Simulation summary

formula  theory  remark  SD of the effective U over sites [eV]
single N-for-O substitution in an amorphous oxide with cation composition In:Ga:Zn = 2:3:1  HISS  a learned potential made the glass; not checked against measurements, and a related check on crystals missed; a single hole may be bound too weakly  0.81